First-principles data

* CoNi (space group P-3m1): DFT-r2SCAN density of states within about 0.2 eV of the Fermi level 0.760 states/eV per atom, mean Fermi velocity 3.843 10⁵ m/s, spin polarisation near the Fermi level -65.22 %, largest spin moment on one atom 1.867 μB; vs experimental value: CoNi (Fm-3m): ordered moment = 1.8 μB (for Co, neutron diffraction)
* orthorhombic nickel monosilicide (NiSi) (space group #59), substitutional Co impurity at the Si site, 25% Co-doped: DFT (LDA) density of states within about 0.4 eV of the Fermi level 0.757 states/eV per atom